DFT results

With rigid-ion Morse (force field), we obtain for the (0001) surface of ilmenite NiTiO3 (R-3) (9.0 Å film) a surface energy of 1.71 J/m2.

Calculations on Ti2AlN MAX phase(11-20) (4.5 Å thick) with DFT (PBE) yield a surface energy of 2.17 J/m2.

Calculations on the (11-20) surface of TaSiC2 (R3m) (6.4 Å film) with DFT (PBEsol) yield a surface energy of 2.06 J/m2.

Calculations on rhombohedral KNO3(11-20) (R3m, No. 160) (5.5 Å thick) with DFT (PBE) yield a surface energy of 0.18 J/m2.

With RPBE, we obtain for trigonal Ca2PbF6(10-10) (P-3m1, No. 164) (7.0 Å thick) (remark: doubtful: it includes the strain energy of another functional's geometry) a surface energy of 0.56 J/m2.

With DFT (PBE), we obtain for C49 ZrSi2(0 0 1) (3.7 Å thick) a surface energy of 1.55 J/m2.

Calculations on monoclinic ordered Hf0.5Zr0.5O2(0 1 0) (Pc, No. 7) (15.7 Å thick) with DFT (PBE) (remark: doubtful: it includes the strain energy of another functional's geometry) yield a surface energy of 1.19 J/m2.

Calculations on the (11-20) surface of CoCu2 (P-3m1) (5.0 Å film) with EAM (force field) yield a surface energy of 1.89 J/m2.